| crystal | space group | system | theory | remark | result |
|---|---|---|---|---|---|
| gamma-selenium dioxide | - | +1.8% shear deformation between [001] and [100] | HSE06+D3(BJ) | - | calculated smallest direct gap 5.262 eV |
| MnFePdNi5 | Amm2 | - | MACE-MPA-0 (machine-learned potential) | - | bulk modulus 190 GPa |
| AlPS2Se2 | P1 | - | MS-PBEl | - | energy of formation -0.49 eV/atom |
| Ni₂Co₄Nb₅Ti | Imm2, No. 44 | - | PBEsol | - | lattice constant a 4.169 Å; lattice constant b 11.94 Å; lattice constant c 6.525 Å; density 8.852 g/cm³; mean distance to the nearest neighbour 2.483 Å |
| MnGe₄Te₅ | I4, No. 79 | - | N12 | not the ground state | net moment 0.50 μB/atom |
| Ni₂PdPt₂Fe₅ | P4/mmm, No. 123 | - | MACE-MPA-0 (machine-learned potential) | - | lowest optical phonon at the zone centre (negative if imaginary) 53.54 cm⁻¹ |
| titanium digermanide | I4/mmm, No. 139 | - | RPA@r2SCAN | - | energy of formation -0.20 eV/atom |
| KCsSe | P4/nmm, No. 129 | - | PBEsol | - | bulk modulus 16 GPa |
| CaIn2S4 | I422 | - | PBEsol | - | hole mass (harmonic mean over directions) 0.714 m_e |
| Hf₂GaRbO₆ | P4/mmm, No. 123 | - | PBEsol | - | density 7.042 g/cm³; mean distance to the nearest neighbour 2.063 Å; lattice constant a 5.955 Å; lattice constant c 4.043 Å; mean distance from the Ga site to its 4 nearest neighbours 1.914 Å |
| NiCa₂N₂ | C2/m, No. 12 | +1% strain along the [010] axis, no transverse cell relaxation | r2SCAN | - | calculated band gap 0.00 eV |
| Al₂GaIn₂P₅ | I-4m2, No. 119 | - | MACE-MPA-0 (machine-learned potential) | - | lowest optical phonon at the zone centre (negative if imaginary) 60.10 cm⁻¹ |